Within HISS, interstitial H near the interface of orthorhombic HfO2(100) on amorphous SiO2 (0.8 Å into the amorphous SiO2 from interface 2, bonded to 1 O at charge +1, bonded to 2 Hf at charge -1) (remark: one site in one model; one charge is only metastable; the H stays a proton, with its electrons on the stack's own atoms; the same calculation in HSE06 missed its lab check) is found to have a Fermi energy, from the orthorhombic HfO2 VBM, at which charge states +1 and 0 are equally stable of 7.04 eV.